Calculated properties

monoclinic Pb3CdSn2S6 [C2/m]; HISS+SOC; computed Eg (direct): 0.605 eV
rhombohedral LiLaNI [R3m]; AM05; computed Eg (direct): 2.334 eV
C2BiO3 [C2/m], -1.6% biaxial strain in the (100) plane; r2SCAN+D4; computed band gap Eg: 2.53 eV
trigonal CV2 [P-3m1], +3% axial strain in the [0001] direction; r2SCAN (remark: doubtful); average Fermi velocity: 2.312 10⁵ m/s